Computed values

Formula  Theory  Energy barrier for the surface reaction from the adsorbed initial state [eV]
bond scission of adsorbed CH2CHCHCH2O that gives CH2CHCHCH2* and O* on ruthenium (10-15)  RPBE//rev-vdW-DF2  0.78
bond scission of adsorbed CHCHO that gives C2H2* and O* on molybdenum (321)  RPBE//rev-vdW-DF2  0.45